First-principles data

* gaseous Os(CO)4: PBE0-D3(BJ) Os-C distance (centre to ligand) 1.934 Å, intrinsic atomic orbital charge on the central Os 0.19 e, Bader charge on the central Os 0.73 e
* gaseous OsCp2, name: bis(cyclopentadienyl)osmium: ωB97X-D3(BJ) Os-C distance (center to ligand) 2.184 Å, Cp-Os-Cp angle 180 degrees
* gaseous OsMe⁻, triplet, anion of: methylosmium: ωB97X-D3(BJ) (remark: a ground state's spin is unsure) Os-C distance 2.018 Å